| Compound | Case | Method | Remark | Result |
|---|---|---|---|---|
| Re_W in a-Ta40W35Si25 | averaged over sites | PBEsol on r²SCAN geometries | not checked against measurements; a learned potential made the glass; only 2 sites gave a value | substitutional formation energy referenced to bulk Re and bulk W -0.36 eV |
| Ni-terminated δ-Ni2Si(100) with Zr substituted for one first-layer Ni atom | b < a < c setting | RPBE on rescaled rev-vdW-DF2 geometries | the same calculation in rev-vdW-DF2 missed its lab check on pure metals; the clean slab may be magnetic | incorporation energy of Zr in place of Ni with respect to crystalline Zr and ferromagnetic crystalline Ni -0.06 eV |
| Mg_Cu in a-Cu50Zr50 | averaged over sites | RPBE on r²SCAN geometries | not checked against measurements; a learned potential made the glass | substitutional formation energy referenced to bulk Mg and bulk Cu 0.99 eV |
| Mg in place of one Ti atom 0.2 Å below the Si/Ti-terminated Ti5Si3(0001) surface | - | r²SCAN+rVV10 on rescaled rev-vdW-DF2 geometries | the same calculation in rev-vdW-DF2 missed its lab check on pure metals; the slab may have a lower magnetic state | substitution energy of Mg for Ti relative to bulk Mg and bulk Ti 0.30 eV; segregation energy relative to the equivalent site 5.1 Å below the surface (negative if this site is favored) -1.17 eV |
| H substituting for one Ru atom at a depth of 4.2 Å in Al/Ru-terminated RuAl(110) | H at the side of the vacancy, vacancy formation included | BEEF-vdW on rescaled rev-vdW-DF2 geometries | the same calculation in rev-vdW-DF2 missed its lab check on pure metals | energy to substitute H for Ru, with H from ½ H2(g) and Ru returned to Ru(s) 1.87 eV |
| Ti_Ta in a-Ni50Ta50 | averaged over sites | r²SCAN | not checked against measurements; a learned potential made the glass; only 2 sites gave a value | substitutional formation energy referenced to bulk Ti and bulk Ta -0.37 eV |
| Ga_Ta in a-Ta75Si25 | averaged over sites | PBEsol on r²SCAN geometries | not checked against measurements; a learned potential made the glass | substitutional formation energy referenced to bulk Ga and bulk Ta 0.11 eV |
| Rh_Ru in Ru(10-11) (site depth 2.3 Å) | - | r²SCAN+rVV10 on rescaled rev-vdW-DF2 geometries | the same calculation in rev-vdW-DF2 missed its lab check on pure metals | substitution energy of Rh for Ru relative to bulk Rh and bulk Ru 0.15 eV; segregation energy relative to the equivalent site 4.4 Å below the surface (negative if this site is favored) 0.17 eV |